DFT results

AlNaSi in P4/nmm, No. 129 was studied in r2SCAN, where its magnetic moment equals 0.0 μB per atom.
LiNbMoO6 in P21 was studied in r2SCANh, where its magnetic moment equals 0.0 μB per atom.
Within r2SCAN, GaMgTh in P-62m, No. 189 (remark: the magnetic order is undecided) is found to have a magnetic moment of 0.1 μB per atom.
LiCu2VS4 in P-42m was studied in r2SCAN, where its magnetic moment equals 0.0 μB per atom.
Within r2SCAN, BaMoO₄ in I4₁/amd, No. 141 is found to have a magnetic moment of 0.0 μB per atom.
Within r2SCAN, CaGe₂PdRh in I-4m2, No. 119 is found to have a magnetic moment of 0.0 μB per atom.
Within r2SCAN, RuSiY in P4/nmm, No. 129 is found to have a magnetic moment of 0.0 μB per atom.
In₂PbTe₄ in R-3m, No. 166 was studied in r2SCAN+rVV10, where its magnetic moment equals 0.0 μB per atom.
AsKNa₂ in Pmmn, No. 59 was studied in r2SCAN+rVV10, where its magnetic moment equals 0.0 μB per atom.
Within r2SCAN, ScTaO4 in C2/m is found to have a magnetic moment of 0.0 μB per atom.
FHSr in P-62m, No. 189 was studied in r2SCAN, where its magnetic moment equals 0.0 μB per atom.
Re₃Tc in P6₃/mmc, No. 194 was studied in r2SCAN, where its magnetic moment equals 0.0 μB per atom.
TeZr₃ in I-4, No. 82 was studied in r2SCAN, where its magnetic moment equals 0.0 μB per atom.
Within r2SCAN, ZrPdP in Pnma is found to have a magnetic moment of 0.0 μB per atom.
Within r2SCAN+rVV10, Th3N4 in R-3m is found to have a magnetic moment of 0.0 μB per atom.
H₆K₂Si in P6₃mc, No. 186 was studied in r2SCAN, where its magnetic moment equals 0.0 μB per atom.